Calculations on substitutional Si on the Ga site (Si(Ga)) in tetragonal ordered GaAs0.75Sb0.25 in I-42m, tetragonal (site fraction 1/20) with PET-MAD-S 1.6 (machine-learned potential) yield a ΔE_sub of 0.9 eV.
Calculations on substitutional Re on the Si site (Re(Si)) (site 2 of 2) in monoclinic SiSe2 (silicon(IV) selenide) in P21/c, monoclinic (site fraction 1/8) with vdW-DF-cx (remark: doubtful: it includes the strain energy of another functional's geometry) yield a ΔE_sub of 3.2 eV.
Calculations on substitutional Mn on the Al site (Mn(Al)) (site 1 of 3) in ZrGa2-type TiAl2 (site fraction 1/24) with r2SCAN meta-GGA yield a ΔE_sub of 0.4 eV.
With BEEF-vdW, we obtain for substitutional Ga on the Zn site (Ga(Zn)) in tetragonal intermetallic BaSr4Zn in P4/mmm, tetragonal (site fraction 1/4) (remark: doubtful: it includes the strain energy of another functional's geometry) a ΔE_sub of -0.4 eV.
Calculations on substitutional Br on the O site (Br(O)) (site 1 of 4) in orthorhombic strontium tin oxide Sr3Sn2O7 in Cmcm, orthorhombic (site fraction 1/28) with r2SCAN meta-GGA yield a ΔE_sub of 5.1 eV.
Calculations on Ge substituting for Te (site 1 of 5) in Ga7Te10 in R32 (1 in 20) with r2SCAN meta-GGA (remark: doubtful: it includes the strain energy of another functional's geometry) yield a ΔE_sub of 2.1 eV.
With HSE06 hybrid DFT, we obtain for substitutional In on the Al site (In(Al)) (next to 4 Al and 8 Ta) in orthorhombic intermetallic Ta5Al3 in Cmmm, orthorhombic (site fraction 1/12) a ΔE_sub of 0.9 eV.
With HSE06 hybrid DFT, we obtain for substitutional Mg on the Sr site (Mg(Sr)) in tetragonal strontium titanium oxide in I4/mcm, tetragonal (site fraction 1/8) a ΔE_sub of 2.9 eV.
Calculations on substitutional Li on the Ni site (Li(Ni)) in tetragonal intermetallic Ru2PtNiAl4 in P4/mmm, tetragonal (site fraction 1/4) with HSE06 hybrid DFT (remark: doubtful: it includes the strain energy of another functional's geometry) yield a ΔE_sub of 1.0 eV.
Calculations on Pd substituting for Ru in Mo2RuAl5 in P4/mmm (1 in 4) with r2SCAN meta-GGA yield a ΔE_sub of -0.8 eV.
Calculations on substitutional P on the Se site (P(Se)) (site 2 of 3) in triclinic ordered PtSe1.2Te0.8 in P-1, triclinic (site fraction 1/12) with HSE06 hybrid DFT (remark: doubtful: it includes the strain energy of another functional's geometry) yield a ΔE_sub of 0.3 eV.
With DFT-LDA, we obtain for substitutional Al on the Ga site (Al(Ga)) in hexagonal scandium gallium oxide Sc3GaO in P63/mmc, hexagonal (site fraction 1/6) (remark: doubtful: it includes the strain energy of another functional's geometry) a ΔE_sub of 0.4 eV.
With r2SCAN+rVV10, we obtain for substitutional S on the O site (S(O)) in ilmenite-type LN in R-3, rhombohedral (site fraction 1/24) a ΔE_sub of 3.6 eV.
With DFT (PBEsol), we obtain for substitutional P on the Te site (P(Te)) (site 2 of 2) in trigonal Ge6 S1 Se3 Te2 in P3m1, trigonal (site fraction 1/6) (remark: doubtful: it relaxed to a cell whose proportions differ from the given one's by over 8%) a ΔE_sub of 0.4 eV.
Calculations on substitutional Zn on the Al site (Zn(Al)) in cubic scandium aluminum oxide Sc3AlO in Pm-3m, cubic (site fraction 1/8) with PET-MAD-S 1.6 (machine-learned potential) yield a ΔE_sub of 0.4 eV.
Calculations on substitutional Mo on the Ta site (Mo(Ta)) in rhombohedral tantalum niobium carbide TaNb5C3 in R3, rhombohedral (site fraction 1/4) with DFT (PBEsol) yield a ΔE_sub of 0.7 eV.
With MACE-MPA-0 (machine-learned potential), we obtain for substitutional Sn on the Si site (Sn(Si)) in trigonal TaSi2 (tantalum disilicide) in P3112, trigonal (site fraction 1/18) a ΔE_sub of 2.2 eV.
With r2SCAN meta-GGA, we obtain for substitutional Ge on the P site (Ge(P)) (6-fold site) in rhombohedral strontium hafnium phosphide SrHfP2 in R3m, rhombohedral (site fraction 1/14) a ΔE_sub of 2.2 eV.
With DFT (PBEsol), we obtain for substitutional Zn on the Ag site (Zn(Ag)) (site 4 of 7) in orthorhombic intermetallic Pd3Ag13 in Amm2, orthorhombic (site fraction 1/26) a ΔE_sub of -0.2 eV.
Calculations on substitutional Si on the P site (Si(P)) (site 2 of 3) in monoclinic In6 N2 P3 Sb1 in Pm, monoclinic (site fraction 1/6) with HSE06 hybrid DFT (remark: doubtful: it includes the strain energy of another functional's geometry) yield a ΔE_sub of 1.9 eV.
Calculations on Bi substituting for Se (site 2 of 3) in monoclinic As2Se3 in P21/c (1 in 24) with TM (remark: doubtful: it includes the strain energy of another functional's geometry) yield a ΔE_sub of 1.1 eV.
Calculations on substitutional Zr on the La site (Zr(La)) in hexagonal lanthanum hafnium antimonide La3HfSb5 in P63/mcm, hexagonal (site fraction 1/12) with MACE-MPA-0 (machine-learned potential) yield a ΔE_sub of 2.0 eV.
Calculations on substitutional Bi on the Sb site (Bi(Sb)) in hexagonal scandium hafnium antimonide Sc3Hf2Sb3 in P63/mcm, hexagonal (site fraction 1/12) with r2SCAN meta-GGA yield a ΔE_sub of 0.9 eV.
Calculations on substitutional Sn on the Ga site (Sn(Ga)) (site 3 of 3) in triclinic ordered In0.625Ga0.375Sb in P1, triclinic (site fraction 1/6) with r2SCAN meta-GGA (remark: doubtful) yield a ΔE_sub of 0.8 eV.
With r2SCAN+SOC, we obtain for substitutional B on the C site (B(C)) in hexagonal C2 Hf4 Sb1 Te1 in P-6m2, hexagonal (site fraction 1/8) a ΔE_sub of 0.5 eV.
With r2SCAN meta-GGA, we obtain for substitutional La on the Ca site (La(Ca)) in orthorhombic Ca2 Ge3 Pd4 Si1 in C222, orthorhombic (site fraction 1/6) a ΔE_sub of -0.9 eV.
Calculations on substitutional Ge on the As site (Ge(As)) (site 1 of 2) in hexagonal Al3 As2 P1 in P63mc, hexagonal (site fraction 1/16) with DFT-LDA (remark: doubtful: it includes the strain energy of another functional's geometry) yield a ΔE_sub of 1.8 eV.
With mBEEF, we obtain for substitutional Br on the Se site (Br(Se)) in tetragonal Ba5 Bi2 O1 Se1 in P4/mmm, tetragonal (site fraction 1/4) (remark: doubtful: it includes the strain energy of another functional's geometry) a ΔE_sub of 0.5 eV.
With SG4, we obtain for substitutional Sn on the Sc site (Sn(Sc)) (15-fold site) in hexagonal scandium silicide Sc5Si3 in P63/mcm, hexagonal (site fraction 1/20) (remark: doubtful: it includes the strain energy of another functional's geometry) a ΔE_sub of 1.0 eV.
With r2SCAN meta-GGA, we obtain for substitutional Sb on the Cd site (Sb(Cd)) (site 5 of 5) in orthorhombic Cd5 Se5 Te1 Zn1 in Pmm2, orthorhombic (site fraction 1/10) a ΔE_sub of 2.9 eV.
Calculations on substitutional Ca on the Sr site (Ca(Sr)) (site 1 of 2) in tetragonal barium strontium titanium oxide BaSr3Ti4O12 in P4/mmm, tetragonal (site fraction 1/6) with optB86b-vdW (remark: doubtful: it includes the strain energy of another functional's geometry) yield a ΔE_sub of 0.4 eV.
Calculations on substitutional N on the C site (N(C)) (next to 4 Si) in orthorhombic C5 Si3 Ti2 in Imm2, orthorhombic (site fraction 1/25) with DFT-LDA (remark: doubtful: it includes the strain energy of another functional's geometry) yield a ΔE_sub of -2.3 eV.